Simulation summary

Mo4CuGa [I422] / TPSS (remark: doubtful: it includes the strain energy of another functional's geometry) / formation energy 0.15 eV per atom
W8NbMo [P-1, No. 2] / optB86b-vdW / formation energy -0.02 eV per atom
CdBeZn2O4 [I-42m] / DFT-r2SCAN / formation energy -1.81 eV per atom
vanadium monoboride (VB) [I41/amd, No. 141] / DFT (LDA) (remark: doubtful: it includes the strain energy of another functional's geometry) / formation energy -0.89 eV per atom [lab value: VB (Cmcm): formation enthalpy -138.49 kJ/mol (298 K)]
Mg2PtRhCu4 [I4/mmm, No. 139] / PET-OMat-S (machine-learned potential) / formation energy -0.29 eV per atom
In2Ga2AsSb3 [Pmm2, No. 25] / DFT-HSE06 / formation energy -0.24 eV per atom
Ta2WSi6 [C222] / OFR2 (remark: doubtful: it includes the strain energy of another functional's geometry) / formation energy -0.37 eV per atom
Ga3AlNP3 [Pmm2] / DFT-HSE06 / formation energy -0.41 eV per atom
Ba3SiS4O [R3m, No. 160] / MACE-MPA-0 (machine-learned potential) / formation energy -1.91 eV per atom
Na2Tl2Se5S [Cm] / PET-MAD-S 1.6 (machine-learned potential) (remark: doubtful: it relaxed to a cell whose proportions differ from the given one's by over 8%) / formation energy -0.54 eV per atom
In2Mg [I4/mcm] / DFT-r2SCAN / formation energy -0.03 eV per atom
Hf4S7Te [Pm, No. 6] / PET-MAD-S 1.6 (machine-learned potential) (remark: doubtful: it includes the strain energy of another functional's geometry) / formation energy -1.73 eV per atom
Sr3MgN [Pm-3m, No. 221] / r²SCAN+D3(BJ) / formation energy -0.40 eV per atom
TiNb2 [Cmmm, No. 65] / PET-MAD-S 1.6 (machine-learned potential) / formation energy 0.05 eV per atom
In2Ga2P3Sb [Amm2, No. 38] / PET-MAD-S 1.6 (machine-learned potential) / formation energy -0.32 eV per atom
Ba2Au [P-3m1, No. 164] / PET-OMat-S (machine-learned potential) / formation energy -0.52 eV per atom
InSnSb2 [R-3m, No. 166] / DFT (LDA) (remark: doubtful: it includes the strain energy of another functional's geometry) / formation energy -0.01 eV per atom
Zr2AgCu [P4mm] / DFT-HSE06 (remark: doubtful: it includes the strain energy of another functional's geometry) / formation energy -0.12 eV per atom
Ba3CaS4 [Cmmm, No. 65] / vdW-DF-C09 / formation energy -2.39 eV per atom
Sn2Te3 [R-3m, No. 166] / MACE-MPA-0 (machine-learned potential) (remark: doubtful: it includes the strain energy of another functional's geometry) / formation energy -0.22 eV per atom
In2STe2 [Imm2, No. 44] / WC / formation energy -0.34 eV per atom
In4AsSb3 [R3m, No. 160] / MS-PBEl (remark: doubtful: it includes the strain energy of another functional's geometry) / formation energy -0.13 eV per atom
Na2TlGaSe6 [Cm, No. 8] / DFT-HSE06 / formation energy -0.45 eV per atom
NbRh3Cd2 [P4/mmm, No. 123] / WC (remark: doubtful: it includes the strain energy of another functional's geometry) / formation energy -0.28 eV per atom